diamond cubic Si (space group Fd-3m), Ag migration by the interstitial mechanism, path: the lowest for long-range travel, charge +1; DFT (PBEsol) (remark: the same calculation in r2SCAN missed its lab check); migration volume ΔVm = ∂Em/∂P 3.6 Å3; ∂Em/∂ε_biax in the (001) plane, tensile strain positive -25 meV/%; minimum strain derivative of the migration barrier over orientations, uniaxial stress along [110] (tensile strain positive) -28 meV/%; maximum strain derivative of the migration barrier over orientations, uniaxial stress along [110] (tensile strain positive) 5 meV/%
zinc-blende InP (space group F-43m, No. 216), diffusion of interstitial B, path: the lowest for long-range travel, charge +1; r2SCAN meta-GGA (remark: a rival form or path lies close; this method missed its lab check); migration volume ΔVm = ∂Em/∂P -9.9 Å3; biaxial strain sensitivity of the activation energy for migration, (001) plane, tension positive, signed minimum over orientations 25 meV/%; rate of change of the diffusion barrier with equibiaxial tensile strain in the (001) plane, highest value over orientations 66 meV/%; minimum strain derivative of the migration barrier over orientations, uniaxial stress along [110] (tensile strain positive) 5 meV/%; maximum strain derivative of the migration barrier over orientations, uniaxial stress along [110] (tensile strain positive) 51 meV/%
HfO2 (space group Pca21, No. 29), diffusion of interstitial Ca, path: the lowest for long-range travel along one line, charge +2; r2SCAN meta-GGA (remark: depends on the cell's size; a rival form or path lies close; not checked against measurements); migration volume ΔVm = ∂Em/∂P 5.7 Å3; ∂Em/∂ε_biax in the (001) plane, tensile strain positive -199 meV/%; strain coefficient of the migration energy under uniaxial tension along [100] -157 meV/%
rock-salt TiN, migration of the C_N–V_N pair, path: the lowest for long-range travel; r2SCAN meta-GGA (remark: a rival form or path lies close; not checked against measurements); migration volume ΔVm = ∂Em/∂P 4.0 Å3; biaxial strain sensitivity of the activation energy for migration, (001) plane, tension positive, signed minimum over orientations -347 meV/%; rate of change of the diffusion barrier with equibiaxial tensile strain in the (001) plane, highest value over orientations 0 meV/%; minimum strain derivative of the migration barrier over orientations, uniaxial stress along [100] (tensile strain positive) -142 meV/%; maximum strain derivative of the migration barrier over orientations, uniaxial stress along [100] (tensile strain positive) 142 meV/%
MgO (space group Fm-3m, No. 225), diffusion of interstitial Ga, path: the lowest for long-range travel, charge +1; DFT (PBEsol) (remark: a rival form or path lies close; not checked against measurements); migration volume ΔVm = ∂Em/∂P 2.8 Å3; biaxial strain sensitivity of the activation energy for migration, (001) plane, tension positive, signed minimum over orientations -210 meV/%; rate of change of the diffusion barrier with equibiaxial tensile strain in the (001) plane, highest value over orientations 48 meV/%; minimum strain derivative of the migration barrier over orientations, uniaxial stress along [110] (tensile strain positive) -151 meV/%; maximum strain derivative of the migration barrier over orientations, uniaxial stress along [110] (tensile strain positive) 23 meV/%
InGaZnO4 (space group P2/m, No. 10), diffusion of interstitial Au, with its cations ordered, path: the lowest for long-range travel along one line, charge +1; DFT (PBEsol) (remark: depends on the cell's size; a rival form or path lies close; not checked against measurements); migration volume ΔVm = ∂Em/∂P -3.6 Å3; ∂Em/∂ε_biax in the (001) plane, tensile strain positive 139 meV/%; strain coefficient of the migration energy under uniaxial tension along [100] 101 meV/%
fcc Cu, migration of the Zn_Cu–V_Cu pair, path: the lowest for long-range travel; DFT (PBEsol) (remark: a rival form or path lies close; this method missed its lab check); migration volume ΔVm = ∂Em/∂P 1.6 Å3; biaxial strain sensitivity of the activation energy for migration, (111) plane, tension positive, signed minimum over orientations -24 meV/%; rate of change of the diffusion barrier with equibiaxial tensile strain in the (111) plane, highest value over orientations -18 meV/%; minimum strain derivative of the migration barrier over orientations, uniaxial stress along [100] (tensile strain positive) -62 meV/%; maximum strain derivative of the migration barrier over orientations, uniaxial stress along [100] (tensile strain positive) 29 meV/%
2H-AlN, migration of the Ga_Al–V_Al pair, path: the lowest for long-range travel within one plane, charge -3; DFT (PBEsol) (remark: a rival form or path lies close; not checked against measurements); migration volume ΔVm = ∂Em/∂P -2.9 Å3; ∂Em/∂ε_biax in the (001) plane, tensile strain positive 119 meV/%; minimum strain derivative of the migration barrier over orientations, uniaxial stress along [100] (tensile strain positive) -11 meV/%; maximum strain derivative of the migration barrier over orientations, uniaxial stress along [100] (tensile strain positive) 143 meV/%
Ag (space group Fm-3m), Ag migration by the vacancy mechanism, path: a nearest-neighbour hop; RPBE (remark: the same calculation in PBEsol missed its lab check); migration volume ΔVm = ∂Em/∂P 3.7 Å3; biaxial strain sensitivity of the activation energy for migration, (111) plane, tension positive, signed minimum over orientations -24 meV/%; rate of change of the diffusion barrier with equibiaxial tensile strain in the (111) plane, highest value over orientations -16 meV/%; minimum strain derivative of the migration barrier over orientations, uniaxial stress along [100] (tensile strain positive) -42 meV/%; maximum strain derivative of the migration barrier over orientations, uniaxial stress along [100] (tensile strain positive) 17 meV/%
CuAu-I ordered InGaAs2 (space group P-4m2), Ti migration by the interstitial mechanism, an ordered alloy, path: the lowest for long-range travel within one plane, charge +2; r2SCAN meta-GGA (remark: a rival form or path lies close; not checked against measurements); migration volume ΔVm = ∂Em/∂P 12.2 Å3; ∂Em/∂ε_biax in the (001) plane, tensile strain positive -30 meV/%; lower limit over orientations of the change in hopping barrier per unit tensile strain, uniaxially stressed along [100] of the tetragonal cell -19 meV/%; highest slope of migration energy versus tensile strain among orientations, uniaxial stress along [100] (tetragonal axes) -11 meV/%
alpha-Ti (space group P63/mmc), Zn migration by the vacancy mechanism, path: the lowest for long-range travel within one plane, on Ti's site, paired with a vacancy of Ti; r2SCAN meta-GGA (remark: a rival form or path lies close; the same calculation in PBEsol missed its lab check); migration volume ΔVm = ∂Em/∂P 0.9 Å3; ∂Em/∂ε_biax in the (001) plane, tensile strain positive -82 meV/%; minimum strain derivative of the migration barrier over orientations, uniaxial stress along [100] (tensile strain positive) -63 meV/%; maximum strain derivative of the migration barrier over orientations, uniaxial stress along [100] (tensile strain positive) 49 meV/%
α-Al2O3 (space group R-3c, No. 167), diffusion of interstitial Ag, path: the lowest for long-range travel within one plane, charge +1; DFT (PBEsol) (remark: a rival form or path lies close; not checked against measurements); migration volume ΔVm = ∂Em/∂P -0.1 Å3; ∂Em/∂ε_biax in the (001) plane, tensile strain positive -40 meV/%; minimum strain derivative of the migration barrier over orientations, uniaxial stress along [100] (tensile strain positive) -92 meV/%; maximum strain derivative of the migration barrier over orientations, uniaxial stress along [100] (tensile strain positive) 71 meV/%
C54 TiSi2 (space group Fddd), B migration by the vacancy mechanism, path: the lowest for long-range travel along one line, on Si's site, paired with a vacancy of Si; RPBE (remark: a rival form or path lies close; not checked against measurements); migration volume ΔVm = ∂Em/∂P -0.5 Å3; ∂Em/∂ε_biax in the (001) plane, tensile strain positive 12 meV/%; strain coefficient of the migration energy under uniaxial tension along [100] -3 meV/%
hcp Ru (space group P63/mmc, No. 194), migration of the Ni_Ru–V_Ru pair, path: the lowest for long-range travel; RPBE (remark: a rival form or path lies close; the same calculation in PBEsol missed its lab check); migration volume ΔVm = ∂Em/∂P 1.9 Å3; ∂Em/∂ε_biax in the (001) plane, tensile strain positive -42 meV/%; minimum strain derivative of the migration barrier over orientations, uniaxial stress along [100] (tensile strain positive) -38 meV/%; maximum strain derivative of the migration barrier over orientations, uniaxial stress along [100] (tensile strain positive) 27 meV/%
fcc Ni, migration of the Ru_Ni–V_Ni pair, path: the lowest for long-range travel; DFT (PBEsol) (remark: a rival form or path lies close; the same calculation in RPBE missed its lab check); migration volume ΔVm = ∂Em/∂P 0.7 Å3; biaxial strain sensitivity of the activation energy for migration, (111) plane, tension positive, signed minimum over orientations -44 meV/%; rate of change of the diffusion barrier with equibiaxial tensile strain in the (111) plane, highest value over orientations 16 meV/%; minimum strain derivative of the migration barrier over orientations, uniaxial stress along [100] (tensile strain positive) -87 meV/%; maximum strain derivative of the migration barrier over orientations, uniaxial stress along [100] (tensile strain positive) 40 meV/%
4H-SiC, diffusion of interstitial Fe, path: the lowest for long-range travel within one plane, charge 0; r2SCAN meta-GGA (remark: a rival form or path lies close; not checked against measurements); migration volume ΔVm = ∂Em/∂P 5.3 Å3